Computed values

Calculations on As substituting for Ge (site 4 of 8) in Sn3Ge8Si (P3m1) (1 in 24) with r²SCAN yield a length of lattice vector a of 4.159 angstrom, a lattice constant c of 20.54 angstrom, a mean dopant–neighbour distance over the 4 closest atoms of 2.618 angstrom and a volumetric strain based on volume per atom of 0.456 %.
With GGA-PBEsol, we obtain for a (110) slab of V5RhPt4 (P4/mmm) (thickness t = 5.7 Å) a workfunction of 4.81 eV.
With HSE, we obtain for S substituting for Te (site 1 of 2) in Ta2WSe4Te2 (P3m1) (1 in 8) (remark: doubtful: it includes the strain energy of another functional's geometry) an energy of substitution of -1.23 eV.
With GGA-PBEsol, we obtain for MgIn3Ga2O8 (Imm2) an E_form of -1.83 eV atom⁻¹.
Calculations on Pb4Sn2S2Te3Se (Cm) with SevenNet-l3i5 (machine-learned potential) yield an alloy formation enthalpy from the P3m1 parent compounds Pb2SnSTe2 and Pb2SnSSe2 of 3.473 meV/atom.
With WC, we obtain for a neutral W vacancy (V_W) in Nb6WRh (Pm-3) (32-atom host supercell) a DOS near EF (about ±0.4 eV) of 1.089 states/eV per atom.
Calculations on a neutral Ca vacancy (13-fold site) in Ca6ZnAl (C2/m) (32-atom cell) with GGA-PBEsol yield a DOS near EF (about ±0.4 eV) of 0.906 states/eV per atom.
Calculations on a Cd-for-Hg substitution (Cd_Hg) in HgZn4S4Se (R3m) (on 1 of 4 sublattice sites) with DD-RSH-CAM yield a theoretical width of the largest electronic gap close to EF of 2.496 eV and a theoretical ε(lowest unoccupied) − ε(highest occupied) of 2.496 eV.
With r²SCAN, we obtain for the (110) surface of FeRhPdZn (F-43m) (4.2 Å film) a workfunction of 4.63 eV.
With r²SCAN, we obtain for Pb substituting for Pt in Pt2Si3 (P63/mmc) (6.25% Pb) a DOS near EF (about ±0.4 eV) of 0.251 states/eV per atom.
Calculations on the (100) surface of FePd2Ni6 (C2/m) (10.2 Å film) with vdW-DF-cx yield a workfunction of 4.14 eV.
With PET-MAD-S 1.6 (machine-learned potential), we obtain for a (110) slab of Hf2ZnSi (P2_1/m) (thickness t = 8.9 Å) a surface energy σ of 2.46 J m-2.
With HSE, we obtain for a (110) slab of MgTaNi2 (P4/mmm) (thickness t = 6.5 Å) a workfunction of 4.12 eV.
Calculations on an In-for-Ge substitution (In_Ge) (next to 3 Ir and 6 Mg) in MgIrGe (P-62m) (on 1 of 9 sublattice sites) with HSE (remark: doubtful: it includes the strain energy of another functional's geometry) yield an energy of substitution of 1.17 eV.
Calculations on Ru4Co5Ir3 (C2) with HSE yield a DOS near EF (about ±0.4 eV) of 0.719 states/eV per atom.
With GGA-PBEsol, we obtain for the (10-10) surface of Ta5Mo (P-3m1) (15.9 Å film) a theoretical E_gap of 0.00 eV.